{"formula": "ZnMn2S4", "sg": "Fd-3m", "xc": "r²SCAN", "volume [Å³ per atom]": 18.5}